Calculated properties

Formula	Symmetry	Method	Result	observed
TaCuB₄	No. 38	DFT (r2SCAN)	D_calc 8.34 g/cc; atomisation energy per atom 6.34 eV/atom; density of states at the Fermi level 0.06 per eV per atom	-
CuSe	F-43m	DFT (PBE)	D_calc 5.69 g/cc; ΔE vs. competing phases -15 meV/atom; atomisation energy per atom 3.20 eV/atom; density of states at the Fermi level 0.86 per eV per atom	CuSe (P63/mmc): cohesive energy 603 kJ/mol (heats of formation); CuSe (klockmannite, P63/mmc): density 6.122 g/cm³ (298 K, X-ray density)
SrAl₂Te₄	No. 97	r2SCAN+rVV10	D_calc 4.68 g/cc; ΔE vs. competing phases 14 meV/atom; atomisation energy per atom 3.76 eV/atom	-
Y₂O₂S	No. 71	DFT (r2SCAN)	D_calc 4.15 g/cc; ΔE vs. competing phases 79 meV/atom; atomisation energy per atom 6.81 eV/atom	Y2O2S (trigonal, P-3m1): density 4.86 g/cm³ (293 K)
Cd(NO3)Cl	Pnma	r2SCAN+rVV10	D_calc 3.70 g/cc; atomisation energy per atom 3.43 eV/atom	-
CdZrF₆	No. 225	DFT (r2SCAN)	D_calc 3.48 g/cc; ΔE vs. competing phases 37 meV/atom; atomisation energy per atom 4.94 eV/atom	-
PtO₂	No. 58	DFT (r2SCAN)	D_calc 10.84 g/cc; ΔE vs. competing phases 35 meV/atom; atomisation energy per atom 4.38 eV/atom	PtO2 (P-3m1): density 10.2 g/cm³
Bi₂PtSe₂	No. 166	r2SCAN+D3	D_calc 10.21 g/cc; ΔE vs. competing phases 248 meV/atom; density of states at the Fermi level 0.27 per eV per atom	-
Sr₃Cu₂S₂F₄	No. 139	optB86b-vdW	D_calc 4.84 g/cc; ΔE vs. competing phases 5 meV/atom	-
Ba₂TiSnO₆	No. 225	r2SCAN+rVV10	D_calc 6.72 g/cc; ΔE vs. competing phases -3 meV/atom; atomisation energy per atom 6.02 eV/atom	-
wurtsalt ZnZrN₂	-	DFT (r2SCAN)	D_calc 6.24 g/cc; ΔE vs. competing phases -57 meV/atom; atomisation energy per atom 5.31 eV/atom	-
TbNi₂As₂	No. 139	DFT (r2SCAN)	D_calc 8.91 g/cc; density of states at the Fermi level 0.325 per eV per atom	-
LiYbBi	No. 62	r2SCAN+rVV10	D_calc 8.71 g/cc; ΔE vs. competing phases -61 meV/atom; atomisation energy per atom 3.03 eV/atom	-
Na3PbF6	R3	rev-vdW-DF2	D_calc 4.27 g/cc; density of states at the Fermi level 0.278 per eV per atom	-
CsCl-type MgAg	-	DFT (r2SCAN)	D_calc 6.09 g/cc; atomisation energy per atom 2.50 eV/atom; density of states at the Fermi level 0.27 per eV per atom	density 6.042 g/cm³ (single crystal, 298 K)
RbAlTiO₄	No. 5	DFT (r2SCAN)	D_calc 2.86 g/cc; ΔE vs. competing phases 8 meV/atom; atomisation energy per atom 5.96 eV/atom	-